V4MnRu5 [#123]
functional: DFT (r2SCAN)
magnetization: 0.52 T
Fermi-level spin polarization: 54 %

RbMnPuO6 [P312]
functional: r2SCAN+U
magnetization: 0.31 T

LiBa3RhO6 [#15]
functional: DFT (r2SCAN)
magnetization: 0.14 T

Rb4KF6 [R-3c]
functional: DFT (r2SCAN)
magnetization: 0.050 T
Fermi-level spin polarization: -100 %